compound  system  functional  remark  result
2H-tungsten diselenide  complex formed by a substitutional tantalum impurity at the tungsten site and a substitutional phosphorus impurity at the selenium site, 2H polytype, at the measured lattice, charge 0, Cs symmetry, local vibrational mode: the highest of 3  DFT (r2SCAN)  -  mode kinetic energy fraction on the defect P 0.88; squared amplitude of the normalized mass-weighted eigenvector on a W atom 2.37 Å from the defect P 0.07; squared amplitude of the normalized mass-weighted eigenvector on a W atom 2.38 Å from the defect P 0.03; angle between the c axis and the displacement of the defect P atom 58 deg
Ru(0001) surface with a 1/4 ML p(2×2) oxygen adlayer in hcp hollow sites  N atom (bonded to 2 C and Hf; N-C 1.40 to 1.46 Å, N-Hf 2.11 Å; one of 3 alike) of intact adsorbed Hf(NEt2)4, adsorbed at a surface density of 0.57 × 10¹⁴ per cm²  r²SCAN ΔSCF on r²SCAN+rVV10 geometries  its lab check passed, but had no case like this  N 1s binding energy (referenced to the Fermi level, calibrated to one measured line) 397.22 eV